Simulation summary

Compound  Symmetry  System  Method  Strain energy E$_{s}$ [meV per atom]  Average in-plane stress (σ$_{xx}$ + σ$_{yy}$)/2 (tensile > 0) [GPa]
ε-cobalt  P4$_{1}$32, cubic  biaxially strained by -1.5% in the (110) plane  EAM (force field)  4.062  -3.840